Simulation summary

1. rhombohedral As1 Ni1 O4 Tl1 (space group R3̄, rhombohedral): HSE06 hybrid DFT theoretical VBM–CBM gap 4.47 eV
2. Sr2PBr (space group R-3m): HSE06 hybrid DFT theoretical VBM–CBM gap 2.22 eV
3. tetragonal Hf3 Te1 (space group I4̄, tetragonal): r2SCAN meta-GGA theoretical VBM–CBM gap 0.00 eV
4. monoclinic B2 Ba1 S4 (space group Cc, monoclinic): HSE06 hybrid DFT theoretical VBM–CBM gap 3.59 eV